| formula | symmetry | system | method | remark | result | experimental value |
|---|---|---|---|---|---|---|
| tetragonal SrLaF5 | P4/mmm | - | DFT-PBEsol | - | ΔEf -4.0 eV/atom | - |
| orthorhombic Tl2AgSb | Amm2 | at 2 GPa | mBEEF | - | DOS within ~0.2 eV of EF 0.319 states/eV per atom; mean Fermi velocity ⟨vF⟩ 8.285 10⁵ m/s | - |
| C6H8FNSe2 | P41 | - | rVV10 | without LO-TO splitting | highest Γ-point phonon frequency 3283 cm-1 | - |
| tetragonal magnesium acetylide (MgC2) | P42/mnm | +0.8% (001) biaxial strain | PET-OMAD-S (machine-learned potential) | - | volume per atom 13 Å^3/atom | - |
| cubic double perovskite barium iron molybdate | - | - | DFT (r2SCAN) | - | unit-cell parameter a 8.069 Å; mass per unit volume 6.606 g/cm^3; avg. NN distance rNN 2.147 Å | a = 8.07 Å (cubic double perovskite) |
| tetragonal HgGeBi2 | I-42d | -0.8% axial strain in the [110] direction | DFT-PBEsol | - | DOS within ~0.2 eV of EF 0.187 states/eV per atom; strain energy per atom 0.322 meV atom⁻¹; uniaxial stress (+ tensile, − compressive) -0.315 GPa | - |
| SnAl2GeP4 | Amm2 | Amm2 order with 0% unlike pairs | DFT-PBEsol | - | ΔEf -0.2 eV/atom | - |
| hexagonal LaCdGa | P63/mmc | - | DFT-PBEsol | - | single-crystal elastic constant C33 59.11 GPa; single-crystal elastic constant C44 43.14 GPa; VRH Poisson's ratio 0.253; longitudinal sound velocity vl (polycrystalline) 3.888 km s⁻¹; transverse sound velocity vt of the polycrystalline aggregate 2.236 km s⁻¹; Debye temperature from elastic wave velocities 254.5 K | - |
| rhombohedral AlB4NP4 | R3m | at 10 GPa | PET-OMat-S (machine-learned potential) | - | volume per atom 11 Å^3/atom | - |
| orthorhombic Cd4S3Te | Cmmm | - | PET-MAD-S 1.6 (machine-learned potential) | - | compression modulus 70 GPa | - |
| Sc2GeAt2 | R-3m | - | r2SCAN+D3(BJ) | - | unit-cell parameter a 4.052 Å; length of lattice vector c 31.33 Å; mass per unit volume 6.513 g/cm^3; avg. NN distance rNN 2.876 Å; minimum first-shell distance around Ge 2.739 Å; longest Ge–neighbour distance in the first coordination sphere 2.739 Å | - |
| Cr2Ni2AgAu3 | Fmmm | on the lattice of Cr2Pd2AgAu3 | DFT (r2SCAN) | - | magnetic moment 1.1 Bohr magnetons per atom | - |
| tetragonal Nb5MoSn2 | P-4m2 | -3% (001) biaxial strain | PET-OMat-S (machine-learned potential) | - | strain energy per atom 33.84 meV atom⁻¹; avg. in-plane stress (+ = tension) -11.03 GPa | - |
| trigonal InCdTiCl6 | P312 | - | DFT-PBEsol | doubtful | length of lattice vector c 6.510 Å | - |
| tetragonal Ca2IrZnC | P4/mmm | - | DFT (r2SCAN) | - | volume per atom 20 Å^3/atom | - |
| monoclinic RhCu5 | C2/m | - | TM | - | DOS within ~0.2 eV of EF 0.501 states/eV per atom | - |
| tetragonal TiPtAl2 | P4/mmm | - | DFT-PBEsol | - | volume per atom 15 Å^3/atom | - |
| tetragonal TaMnPd6 | P4/mmm | at 10 GPa | hybrid DFT (HSE06) | - | single-crystal elastic constant C13 181.8 GPa; single-crystal elastic constant C33 321.8 GPa; single-crystal elastic constant C44 132.3 GPa; largest local magnetic moment (spin contribution) 4.488 Bohr magnetons; VRH Poisson's ratio 0.302; longitudinal sound velocity vl (polycrystalline) 5.429 km s⁻¹ | - |
| monoclinic LuGa3C3 | Cc | - | AM05 | doubtful: it includes the strain energy of another functional's geometry | ΔEf 0.3 eV/atom | - |
| tetragonal TaRuCo2 | P4/mmm | - | DFT-PBEsol | - | volume per atom 13 Å^3/atom | - |
| monoclinic C6Br6 | P21/c | -1.5% (100) biaxial strain | N12 | - | electron effective mass m* 0.66 mₑ | - |
| trigonal LaScAg2Cd2Sb4 | P3m1 | - | hybrid DFT (HSE06) | - | theoretical bandgap energy 0.4 eV | - |
| SrMg2InGe | I4mm | at 4.5 GPa | DFT (r2SCAN) | - | volume per atom 23 Å^3/atom | - |
| triclinic MgCdCoAs2O8 | P1 | +1.6% (001) biaxial strain | DFT-PBEsol | doubtful | directionally averaged hole effective mass (harmonic mean) 5.628 mₑ | - |